| Crystal | System | Functional | Remark | Result |
|---|---|---|---|---|
| SiH4* dissociation to SiH3* + H* on Si/Ru(0001) with 11.8 Si atoms/nm² | 1.02 nm² cell | harmonic transition-state theory on rev-vdW-DF2 | this method missed its lab check on clean surfaces' barriers; the layer has a lower arrangement that the search missed | log10 of the reaction probability per collision from the gas (300 °C) -2.1 |
| reaction Mo(CH2CHCH2)Cp(CO)2* → Mo(CH2CHCH2)Cp(CO)* + CO* on Mo(110) precovered with 4.6 H per nm² | 1.75 nm² cell | harmonic transition-state theory on optB88-vdW//rev-vdW-DF2 | the same calculation in rev-vdW-DF2 missed its lab check on clean surfaces' barriers; may be too fast, as any rise to the separated fragments isn't counted | log10 of the reaction probability per collision from the gas (300 °C, if the layer doesn't block it) 0.0 |
| dissociation of adsorbed HCOOH into adsorbed COOH and H on CH2CHCH2-precovered Rh(111) (3.0 CH2CHCH2 per nm²) | 1.01 nm² cell | harmonic transition-state theory on rev-vdW-DF2 | this method missed its lab check on clean surfaces' barriers; any barrier to entering the layer is left out | log10 of the reaction probability per collision from the gas (300 °C, if the layer doesn't block it) -1.3 |